Computed values

Pt3Ru on an amorphous HfSiO4 substrate was studied in r²SCAN with HSE06 band edges (remark: a learned potential made the glass; doubtful), where its Schottky barrier height for holes equals 3.308 eV.